First-principles data

Q: What does r2SCAN+rVV10 give for the reaction [C4H12NSi]* + CoCp(CO)2 → [C4H12NSi]Co(C5H5)(CO)* + CO (CoCp(CO)2 = dicarbonyl(cyclopentadienyl)cobalt) at a full inhibitor layer of bis(dimethylamino)dimethylsilane (bound by SiMe2(NMe2)2 + H* → SiC4H12N* + C2H7N; 2.1 per nm²), less one molecule per cell, on amorphous SiO2 with 4.1 OH per nm² (1.45 nm² cell) (remark: one patch of a glass that a learned potential made; the reference layer relaxed to a lower form; the slab has a lower form)?
A: The Bader charge of the reacting N atom at the transition state is -1.44 e, the Bader charge of the reacting Co atom at the transition state is 0.77 e and the Bader charge of the reacting C atom at the transition state is 0.99 e.